Formula & Space group & System & Functional & Remark & Electron band mass [m_0] & experiment \\
\hline
trigonal MgZn₇O₈ & P3m1 & - & GGA-PBEsol & - & 0.17 & - \\
monoclinic SrO₂ & C2/c & +0.75% shear strain between [010] and [001] & GGA-PBEsol & doubtful: the differences between the cells may be largely numerical noise or rounding & 1.01 & - \\
triclinic C₁₂H₁₂Cl₄N₂Ni & P1̄ & - & vdW-DF3-opt2 & - & 1.04 & - \\
monoclinic SnS & P2₁/m & +1% biaxial strain in the (001) plane & r2SCAN+rVV10 & - & 0.22 & unstrained SnS (orthorhombic, Pnma): electron mass = 0.45 m_e (density-of-states) \\